| formula | symmetry | system | functional | result |
|---|---|---|---|---|
| B1 N1 S2 Zr4 | P-3m1 | - | PET-OMat-S (machine-learned potential) | ΔH<sub>f</sub> -1.46 eV atom⁻¹ |
| Ba2 F2 Mn2 O1 Se2 | I4/mmm | spin polarisation off | HSEsol | calculated band gap 0.00 eV |